SnGe₃O₈ in C2/m / MACE-MPA-0 (machine-learned potential) / V/N 10.4 Å³/atom
LaYAl2O6 in R32 / DFT-PBEsol / V/N 10.5 Å³/atom
Ba₄NiNbO₈ in Cmmm / PBE+U / V/N 16.0 Å³/atom
SnSiC₂ in P3m1, -1.5% uniaxial strain along [1-100] / PET-MAD-S 1.6 (machine-learned potential) / V/N 13.0 Å³/atom